First-principles data

AlInSeTe3Zn (P1); r2SCAN; formation energy per atom -0.61 eV per atom
AcLaSe4Tl2 (P2/m); LAK (remark: doubtful: it includes the strain energy of another functional's geometry); formation energy per atom -1.68 eV per atom
Al2HfTa (Cmmm); PBEsol; formation energy per atom -0.28 eV per atom
CdMn2O4Zn (I-42m); PBEsol (remark: not the ground state); formation energy per atom -1.21 eV per atom
InLaOY2 (P4/mmm); PBEsol; formation energy per atom -1.48 eV per atom
CoAlSi (F-43m); r2SCAN+rVV10; formation energy per atom -0.33 eV per atom
Mg4S2SeTe2Zn (Cm); PBEsol; formation energy per atom -0.99 eV per atom
Cl2H2O2PbSr (Cm); PBEsol+D3(BJ); formation energy per atom -1.94 eV per atom
Nb2Pd (P4/nmm); PET-OMAD-S (machine-learned potential); formation energy per atom -0.23 eV per atom
KLaSSe (R3m); r2SCAN+SOC (remark: doubtful: it includes the strain energy of another functional's geometry); formation energy per atom -2.16 eV per atom
Rb2KTlBr4 (P2/m); HSE06; formation energy per atom -1.69 eV per atom
CoCu2La (R3m); HSE06; formation energy per atom 0.17 eV per atom
ScZn5 (F-43m); r2SCAN-L; formation energy per atom -0.11 eV per atom
YCu5Te (P4/mmm); r2SCAN+SOC; formation energy per atom 0.14 eV per atom
Ag4CaMg2 (I4/mmm); PET-OMAD-S (machine-learned potential); formation energy per atom -0.24 eV per atom
S2Se5Sn4Te (P3m1); LDA; formation energy per atom -0.33 eV per atom
PbSn2Ta9 (C2/m); SOGGA; formation energy per atom 0.05 eV per atom
Cl4In2Mg (C2/m); r2SCAN (remark: doubtful: it includes the strain energy of another functional's geometry); formation energy per atom -1.47 eV per atom
Hf2Zr2TiCrN6 (C2); PET-OMat-S (machine-learned potential) (remark: not the ground state); formation energy per atom -1.53 eV per atom
HfSe5TeTiZr (P1); rVV10; formation energy per atom -1.13 eV per atom
Ba2CoSn (R3m); r2SCAN+rVV10; formation energy per atom -0.21 eV per atom
AgAsIn2S2 (I-4m2); PBEsol+D3(BJ) (remark: doubtful: it includes the strain energy of another functional's geometry); formation energy per atom -0.32 eV per atom
MoN2Ta3 (P3m1); AM05; formation energy per atom -0.85 eV per atom
MoP2 (C2/m); vdW-DF (remark: doubtful: it includes the strain energy of another functional's geometry); formation energy per atom -0.35 eV per atom